DFT results

Within DD-PBE0 on HSE06 geometries, F on N's site next to Mg on Ga's site in wurtzite GaN (P63mc) (charge 0, spin 1/2, about C1 symmetry, nucleus: Ga with 4 N at 1.94 to 1.95 Å, 3.15 Å from the atom with the most spin) (remark: this charge is never the stable one) is found to have a ⁶⁹Ga quadrupole coupling constant of -3.49 MHz and a Voronoi spin population of the atom of 0.010 electrons.